{"formula": "MoReS3Te", "sg": "Pm, monoclinic", "xc": "DFT-LDA", "N(E) within ~0.4 eV of EF [states/eV per atom]": 0.442}
{"formula": "PBr5", "sg": "Pbcm", "case": "(010) surface, 8.8 Å film", "xc": "MS0", "remark": "doubtful: it includes the strain energy of another functional's geometry", "surface energy [J m-2]": 0.05}
{"formula": "NiS2", "sg": "Pnnm, orthorhombic", "case": "(100) slab, t_film = 4.5 Å", "xc": "HSE06 hybrid DFT", "WF [eV]": 4.88}
{"formula": "CuAu2Te4", "sg": "C2/m, monoclinic", "case": "bromine-on-tellurium substitution (7-fold site), 1/16 substitution", "xc": "r2SCAN meta-GGA", "remark": "doubtful: it includes the strain energy of another functional's geometry", "ΔE_sub [eV]": -0.41}
{"formula": "Hf2TaPt9", "sg": "P4/mmm, tetragonal", "case": "molybdenum-on-hafnium substitution, 1/4 substitution", "xc": "r2SCAN meta-GGA", "ΔE_sub [eV]": 3.51}
{"formula": "BaMgY2O5", "sg": "Immm, orthorhombic", "case": "(100) slab, t_film = 5.6 Å", "xc": "DFT (PBEsol)", "surface energy [J m-2]": 1.36}
{"formula": "Zr6CuAs2", "sg": "P-62m, hexagonal", "xc": "DFT (PBEsol)", "bulk modulus B [GPa]": 132}
{"formula": "SrLaY2Co", "sg": "P4/mmm, tetragonal", "case": "neutral vacant strontium site, supercell size: 30 atoms", "xc": "r2SCAN meta-GGA", "N(E) within ~0.4 eV of EF [states/eV per atom]": 1.090}